According to r2SCAN+rVV10, Na2Ti5O8N2 (space group Cm) has a magnetic moment of 0.00 μB/atom.

According to r2SCAN linear response, mean field, Mn3AsTe2 (space group R-3m) (transition: Curie) has a Curie temperature T_C in the mean-field approximation (linear-response method) of 600 K.